DFT results

According to r2SCAN, scandium gold tin silicide (Sc2Au2SnSi) (R3m, #160) has a ρ of 8.31 g cm⁻³, an energy relative to competing phases of 54 meV atom⁻¹ and a cohesive energy per atom of 4.58 eV atom⁻¹.
At the r2SCAN level, Cd3Ga2As2Se2S (Cm, #8) shows a ρ of 5.33 g cm⁻³, an energy relative to competing phases of 26 meV atom⁻¹ and a cohesive energy per atom of 2.89 eV atom⁻¹.
According to r2SCAN, zinc-blende GaN (F-43m, #216) has a ρ of 6.11 g cm⁻³, an energy relative to competing phases of 7 meV atom⁻¹ and a cohesive energy per atom of 4.46 eV atom⁻¹. As measured, it has a density of 6.095 g/cm³ (zincblende). As measured, GaN (wurtzite, P63mc) has a cohesive energy of 4.48 eV per atom.
According to PBEsol, ScNb4C4N (I4/mmm, #139) has a ρ of 7.22 g cm⁻³, an energy relative to competing phases of 26 meV atom⁻¹ and a DOS(EF) of 0.32 per eV per atom.
According to r2SCAN, Hf4V3C3Cl7F (P3m1, #156) has a ρ of 6.03 g cm⁻³, an energy relative to competing phases of 70 meV atom⁻¹ and a DOS(EF) of 0.07 per eV per atom.
According to r2SCAN, SrRhGeH (P4/mmm, #123) has a ρ of 5.98 g cm⁻³, an energy relative to competing phases of 13 meV atom⁻¹, a cohesive energy per atom of 4.13 eV atom⁻¹ and a DOS(EF) of 0.18 per eV per atom.
According to r²SCAN+rVV10, Na3TlF6 (P31c) has a ρ of 4.55 g cm⁻³, an energy relative to competing phases of 48 meV atom⁻¹ and a cohesive energy per atom of 3.70 eV atom⁻¹.
According to r²SCAN+rVV10, beryllium indium aluminum sulfide (BeInAlS4) (I-4, #82) has a ρ of 3.24 g cm⁻³, an energy relative to competing phases of 35 meV atom⁻¹ and a cohesive energy per atom of 4.27 eV atom⁻¹.